Simulation summary

cubic Rb2KGaF6, element: Rb
functional: r2SCAN, initial state alone
mean initial-state E_B(Rb 3d5/2): 105.39 eV
maximum Rb 3d5/2 BE difference between sites (initial-state estimate): 0.00 eV